Simulation summary

With r2SCAN ΔSCF on r2SCAN+rVV10 geometries, we obtain for a surface Hf atom (bonded to 6 O, and to O of the adsorbate; 1.8 Å below the adsorbate-free surface's top heavy atom) beside the adsorbed product of the step O-SiH2(NEt2)* + H2O → O-SiH2(OH)* + HNEt2 (earlier: SiH2(NEt2)2 binds at O-H and loses NEt2 as HNEt2) on hydroxylated m-HfO2(-111) slab with 2.3 singly coordinated and 2.3 bridge-bonded OH groups per nm² of surface (at a coverage of 0.76/nm²) (remark: its lab check passed, but had no case like this; the product may have lower forms; less sure for a transition metal in a compound) a Hf 4f7/2 BE shift from the substrate signal of 0.15 eV, an initial-state Hf 4f7/2 chemical shift referenced to the substrate signal of 0.02 eV and a ΔBE_final(Hf 4f7/2) vs. substrate peak of 0.13 eV.

With PBEsol ΔSCF on r2SCAN+rVV10 geometries, we obtain for a Hf atom (in C12H33HfN4; bonded to 4 N, and to O of the surface) of reacted Hf(NEtMe)4 (turned into C12H33HfN4 (with H from the slab, on O)) on (0001) face of beta-Si3N4 bearing 6.0 OH and 6.0 NH species per square nanometre (at a coverage of 0.67/nm²) (remark: not checked against measurements; the surface is metastable, as it has a lower form; other products may be lower; less sure for a transition metal in a compound) a Hf 4f7/2 BE shift (ref. Hf bound to 4 N in gaseous TEMAH) of 1.17 eV.

Calculations on a Hf atom (in C6H16HfN2; bonded to 2 N, and to 3 O of the surface) of the adsorbed product of the step O-H* + O-Hf(NEtMe)3* → (O)2Hf(NEtMe)2* + HNEtMe (earlier: Hf(NEtMe)4 binds at O-H and loses NEtMe as HNEtMe) on hydroxylated monoclinic ZrO2(001), with 7.5 bridging OH per nm² (coverage 0.93 per nm²) with HSE06 ΔSCF on r2SCAN+rVV10 geometries (remark: not checked against measurements; the product may have lower forms; less sure for a transition metal in a compound) yield a Hf 4f7/2 BE shift (ref. Hf bound to 4 N in gaseous TEMAH) of 0.56 eV.

With HSE06 ΔSCF on r2SCAN+rVV10 geometries, we obtain for a Hf atom (in C9H24HfN3; bonded to 3 N, and to O of the surface) of the adsorbed product of the step O-H* + Hf(NEtMe)4 → O-Hf(NEtMe)3* + HNEtMe on hydroxyl-covered α-Al2O3(0001) bearing 5.1 bridging and 5.1 terminal OH per nm² (at a coverage of 0.73/nm²) (remark: not checked against measurements; the product may have lower forms; less sure for a transition metal in a compound) a Hf 4f7/2 BE shift (ref. Hf bound to 4 N in gaseous TEMAH) of -0.20 eV.

With PBEsol ΔSCF on r2SCAN+rVV10 geometries, we obtain for a Hf atom (in C13H17HfO; bonded to O and 10 C, and to O of the surface) of reacted Hf(MeCp)2Me(OMe) (split into C13H17HfO (on O) and CH3 (on Ru)) on Ru(0001)-(2×2) with 0.25 ML of O in hcp sites (at a coverage of 0.57/nm²) (remark: not checked against measurements; other products may be lower; less sure for a transition metal in a compound) a core-level Hf 4f7/2 binding-energy shift (relative to Hf bonded to O and 11 C in gaseous Hf(MeCp)2Me(OMe), after adding the adsorbate-free surface's work function) of 0.48 eV.